Simulation summary

The etch step *WO + *Cl → WOCl(g) (the W is an adatom, and takes Cl from the terrace) on W(110) with its terrace covered by 0.9 Cl per nm² (lateral cell area of 1.13 nm²) was studied in r2SCAN+rVV10 (remark: not checked against measurements; the open-shell product is less sure), where its E_rxn to the isolated products equals 6.16 eV, its product desorption energy equals 5.31 eV and its desorption energy of the gaseous product relative to its most stable adsorbed state found equals 6.73 eV.